HfVS3Te [P3m1]
functional: r²SCAN
D(E) averaged from about 0.2 eV below to about 0.2 eV above E_F: 0.392 states/eV per atom
spin polarization near the Fermi level: 73.96 %
maximum spin magnetic moment on a single atom: 1.534 Bohr magnetons

MnGaAl₃ [Imma], ferromagnetically ordered
functional: PBEsol
D(E) averaged from about 0.2 eV below to about 0.2 eV above E_F: 0.430 states/eV per atom
spin polarization near the Fermi level: -2.52 %
maximum spin magnetic moment on a single atom: 0.651 Bohr magnetons

VRhCoIr [Pmmm], +1.6% biaxial strain in the (001) plane
functional: PBEsol
D(E) averaged from about 0.2 eV below to about 0.2 eV above E_F: 0.674 states/eV per atom
⟨v_F⟩: 3.876 10⁵ m/s
strain-induced change in total energy: 10.13 meV/atom
direction-averaged in-plane stress σ_ip (positive for tension): 7.814 GPa

Ba₂Cu₂MnO₂Se₂ [I4/mmm]
functional: MS1
D(E) averaged from about 0.2 eV below to about 0.2 eV above E_F: 0.246 states/eV per atom
spin polarization near the Fermi level: -78.22 %
maximum spin magnetic moment on a single atom: 4.028 Bohr magnetons

Ta2Al3 [Cmcm], at 10 GPa
functional: PBEsol
D(E) averaged from about 0.2 eV below to about 0.2 eV above E_F: 0.558 states/eV per atom

YCuAl₄Ge₂ [R-3m]
functional: PBEsol
D(E) averaged from about 0.2 eV below to about 0.2 eV above E_F: 0.174 states/eV per atom
isotropic shear modulus μ (Hill approximation): 56.86 GPa
polycrystalline Young's modulus (Hill): 140.5 GPa
C11: 168.1 GPa
C12: 58.24 GPa
C13: 45.79 GPa

ScZr₂Rh₄Zn [R-3m]
functional: PBEsol
D(E) averaged from about 0.2 eV below to about 0.2 eV above E_F: 0.633 states/eV per atom

H₂V₂O₅ [C2/m], -2.4% (001) biaxial strain
functional: r²SCAN
D(E) averaged from about 0.2 eV below to about 0.2 eV above E_F: 0.217 states/eV per atom
spin polarization near the Fermi level: 100 %
maximum spin magnetic moment on a single atom: 1.061 Bohr magnetons
strain-induced change in total energy: 11.27 meV/atom
direction-averaged in-plane stress σ_ip (positive for tension): -7.785 GPa

AlAu₇ [P2/m]
functional: PBEsol
D(E) averaged from about 0.2 eV below to about 0.2 eV above E_F: 0.341 states/eV per atom

MgTiCuGa [Pmmm]
functional: r²SCAN
D(E) averaged from about 0.2 eV below to about 0.2 eV above E_F: 0.535 states/eV per atom
⟨v_F⟩: 4.120 10⁵ m/s
isotropic shear modulus μ (Hill approximation): 43.85 GPa
polycrystalline Young's modulus (Hill): 115.1 GPa
Poisson's ratio (Voigt–Reuss–Hill average): 0.312
v_L (polycrystal): 5.398 km s⁻¹

Mn5W4 [P-3m1]
functional: PBEsol
D(E) averaged from about 0.2 eV below to about 0.2 eV above E_F: 1.112 states/eV per atom
spin polarization near the Fermi level: -1.96 %
maximum spin magnetic moment on a single atom: 1.043 Bohr magnetons

ZrFeGa [P-62m]
functional: r2SCAN+rVV10
D(E) averaged from about 0.2 eV below to about 0.2 eV above E_F: 0.824 states/eV per atom

Pd2Pt3Ni2 [I4mm]
functional: BLYP
D(E) averaged from about 0.2 eV below to about 0.2 eV above E_F: 1.612 states/eV per atom
spin polarization near the Fermi level: -18.87 %
maximum spin magnetic moment on a single atom: 0.666 Bohr magnetons

anti-ThCr2Si2-type Dy₂BiO₂, under 2.5 GPa
functional: PBEsol
D(E) averaged from about 0.2 eV below to about 0.2 eV above E_F: 2.844 states/eV per atom
spin polarization near the Fermi level: -95.81 %
maximum spin magnetic moment on a single atom: 4.750 Bohr magnetons

B19 MoRh [Pmma], +2% biaxial strain in the (100) plane, other dimensions held
functional: AM05
D(E) averaged from about 0.2 eV below to about 0.2 eV above E_F: 0.861 states/eV per atom
⟨v_F⟩: 4.618 10⁵ m/s

Ta₆W [C2/m]
functional: PBEsol
D(E) averaged from about 0.2 eV below to about 0.2 eV above E_F: 1.132 states/eV per atom

Ca₃RhO₆ [Fm-3m]
functional: SCAN
D(E) averaged from about 0.2 eV below to about 0.2 eV above E_F: 0.732 states/eV per atom

Co6BSiGe [P-6], no spin
functional: LDA
D(E) averaged from about 0.2 eV below to about 0.2 eV above E_F: 1.597 states/eV per atom

VCd₃ [Pm-3m], under uniaxial strain of -1.5% in the [110] direction
functional: LDA
remark: not the ground state; doubtful: the cells may be in different spin or electronic states, so their differences needn't come from the stated change
D(E) averaged from about 0.2 eV below to about 0.2 eV above E_F: 0.752 states/eV per atom
⟨v_F⟩: 2.701 10⁵ m/s
maximum spin magnetic moment on a single atom: 0.000 Bohr magnetons

GdCo₂Ge₂ [I4/mmm]
functional: rev-vdW-DF2+U+SOC
remark: not the ground state
D(E) averaged from about 0.2 eV below to about 0.2 eV above E_F: 0.681 states/eV per atom
maximum spin magnetic moment on a single atom: 6.866 Bohr magnetons
largest absolute orbital contribution to an atom's magnetic moment: 0.001 Bohr magnetons

AuCu₈ [I4/mmm]
functional: r2SCAN+SOC
D(E) averaged from about 0.2 eV below to about 0.2 eV above E_F: 0.282 states/eV per atom

NbPt₂SSe₅ [P3m1]
functional: LDA
D(E) averaged from about 0.2 eV below to about 0.2 eV above E_F: 0.404 states/eV per atom

Rh₄Ni₂Pd₃ [Immm]
functional: r²SCAN
D(E) averaged from about 0.2 eV below to about 0.2 eV above E_F: 0.893 states/eV per atom
spin polarization near the Fermi level: -27.88 %
maximum spin magnetic moment on a single atom: 1.043 Bohr magnetons

Ni₄GaSn₂Sb [I4/mmm]
functional: SOGGA11
D(E) averaged from about 0.2 eV below to about 0.2 eV above E_F: 0.729 states/eV per atom